Q: What does hybrid DFT (HSE06) give for the N-Si pair (NO–SiGe) in tetragonal GeO₂ (charge 0, spin 1/2, about C2v symmetry, nucleus: Ge with 5 O at 1.88 to 1.92 Å and 1 N at 1.93 Å, 1.93 Å from the atom with the most spin, mean of 2 alike)?
A: The quadrupole coupling eQVzz/h of ⁷³Ge is 30.5 MHz, the field-gradient asymmetry η is 0.70, the net spin on the atom (in its Voronoi cell) is -0.006 electrons, the net s spin on the atom (in its PAW sphere) is -0.006 electrons, the net p spin on the atom (in its PAW sphere) is -0.009 electrons and the net d spin on the atom (in its PAW sphere) is 0.002 electrons.